| Crystal | Space group | Case | observed | Functional | Remark | Result |
|---|---|---|---|---|---|---|
| MnPd$_{5}$As | P4/mmm | - | - | r2SCAN | - | maximum atomic magnetic moment μ$_{max}$ 4.26 Bohr magnetons; net magnetization 0.49 T; abs(P(E$_{F}$)) 35 %; energy change from FM to the most stable non-FM ordering 23 meV per magnetic atom |
| Ta2Ni8Cu2Zn5Al3 | R3m | - | - | r2SCAN | - | bulk modulus K 172 GPa |
| K$_{2}$NaNi$_{3}$O$_{6}$ | P-1 | - | - | r2SCAN | - | total magnetic moment per atom 0.0 μB/atom |
| GaGe$_{3}$N$_{5}$ | Pm | spin-unpolarized | - | r2SCAN | - | volume 12 Å³/atom |
| WRe3C2 | P3m1 | (10-12) surface | - | r2SCAN | - | surface energy γ 3.9 J/m^2 |
| Mg2BN2F | R-3m | - | - | r2SCAN+rVV10 | - | volume 13 Å³/atom |
| Hf$_{3}$WN$_{6}$ | Cmc2$_{1}$ | spin-unpolarized | - | r2SCAN | - | volume 12 Å³/atom |
| AlSbO$_{4}$ | Cmmm | - | - | AFQMC on cohesion (with the RPA's size correction) | - | atomisation energy per atom calculated with AFQMC 5.23 eV per atom; relative correlation contribution to the cohesive energy 42 % |
| ZnNi$_{2}$ZrO$_{5}$ | P2$_{1}$/c | - | - | r2SCAN+U | - | ρ 6.15 g/cm^3; ΔE vs. competing phases 65 meV atom⁻¹ |
| Th$_{2}$TiWN$_{6}$ | R3 | - | - | HSE06 | - | calculated E$_{g}$^dir 2.58 eV |
| Cd$_{3}$Cr$_{8}$GeS$_{16}$ | P-4m2 | (211) slab | - | r2SCAN | may be polar | surface energy γ 0.8 J/m^2 |
| SrMg$_{2}$N$_{2}$ | P-3m1 | spin-unpolarized | - | r2SCAN | - | E$_{f}$ -0.9 eV per atom |
| SiO$_{2}$ | C2/m | - | SiO2 (hexagonal quartz-like): density = 2.65 g/cm³; SiO2 (phase not stated): cohesive energy = 6.4428 eV per atom (enthalpy of atomisation at 298 K) | r2SCAN | - | ρ 2.83 g/cm^3; ΔE vs. competing phases 288 meV atom⁻¹; atomization energy per atom 6.18 eV per atom |
| ZnVN$_{2}$ | I-42d | - | - | r2SCAN | - | calculated bandgap 0.0 eV |
| ScCoBi$_{7}$ | C2/m | - | - | r2SCAN+rVV10 | - | E$_{f}$ -0.1 eV per atom |
| Sc$_{2}$Ta$_{2}$N | R-3m | - | - | r2SCAN | - | ρ 9.39 g/cm^3; ΔE vs. competing phases 266 meV atom⁻¹; atomization energy per atom 6.37 eV per atom; total density of states (TDOS) at E$_{F}$ 0.92 per eV per atom |
| ThGaSi | P6/mmm | - | - | HSE06 | - | calculated bandgap 0.0 eV |
| Co$_{3}$Ni$_{2}$Pd$_{2}$Cu$_{5}$ | P4/nmm | - | - | r2SCAN | the magnetic order is undecided | maximum atomic magnetic moment μ$_{max}$ 2.04 Bohr magnetons; net magnetization 0.58 T; abs(P(E$_{F}$)) 55 %; energy change from FM to the most stable non-FM ordering -0.3 meV per magnetic atom |
| Cu$_{3}$VO$_{4}$ | I-42m | - | - | r2SCAN | - | ρ 5.50 g/cm^3; ΔE vs. competing phases 51 meV atom⁻¹ |
| Ca$_{2}$SnS$_{4}$ | P2/m | - | - | r2SCAN | - | r2SCAN high-frequency relative permittivity 9.45 |
| CoIr | I4$_{1}$/amd | - | - | r2SCAN | - | ρ 16.51 g/cm^3; ΔE vs. competing phases 60 meV atom⁻¹; atomization energy per atom 5.87 eV per atom; total density of states (TDOS) at E$_{F}$ 0.95 per eV per atom |
| Ni2TiSiO6 | P-1 | - | - | r2SCAN+U | - | maximum atomic magnetic moment μ$_{max}$ 1.72 Bohr magnetons; energy change from FM to the most stable non-FM ordering -2 meV per magnetic atom |
| Hf$_{2}$Ni$_{9}$Sn | P4/mmm | (100) slab, spin-unpolarized | - | PBEsol | - | surface energy γ 2.5 J/m^2 |
| Mo$_{2}$MnRu$_{3}$Al$_{2}$ | Pn-3m | - | - | r2SCAN | - | ρ 8.92 g/cm^3; ΔE vs. competing phases 135 meV atom⁻¹; atomization energy per atom 5.38 eV per atom; total density of states (TDOS) at E$_{F}$ 0.51 per eV per atom |
| Nb$_{2}$PdSn$_{2}$ | C2/m | - | - | PBEsol | - | E$_{f}$ -0.3 eV per atom |
| Ti$_{3}$NbAs$_{2}$ | Pmc2$_{1}$ | - | - | r2SCAN | - | total magnetic moment per atom 0.0 μB/atom |
| CaSiAs2S6 | P1 | - | - | r2SCAN | - | E$_{f}$ -0.8 eV per atom |
| Cs$_{4}$WS$_{5}$ | P2$_{1}$/m | - | - | DD-RSH-CAM with spin-orbit coupling | - | calculated DD-RSH-CAM minimum direct gap minus fundamental gap 0.08 eV |
| ScGaSiO$_{5}$ | C2/m | - | - | r2SCAN | - | volume 13 Å³/atom |
| Co$_{2}$Pd$_{3}$ZnAl$_{3}$ | I4mm | - | - | r2SCAN | the magnetic order is undecided | maximum atomic magnetic moment μ$_{max}$ 1.92 Bohr magnetons; net magnetization 0.33 T; abs(P(E$_{F}$)) 40 %; energy change from FM to the most stable non-FM ordering 1 meV per magnetic atom |
| CaPt$_{2}$O$_{5}$ | P-1 | spin-unpolarized | - | r2SCAN | - | E$_{f}$ -1.3 eV per atom |
| Ba$_{2}$O(O$_{2}$) | C2/m | - | - | r2SCAN | - | ρ 5.77 g/cm^3; ΔE vs. competing phases 10 meV atom⁻¹; atomization energy per atom 4.87 eV per atom |